First-principles data

Ca2Pd3AgSb4 [C222, No. 21], Co_Pd (5-fold site), 1 in 9 by PET-OMat-S (machine-learned potential) → substitutional energy 0.80 eV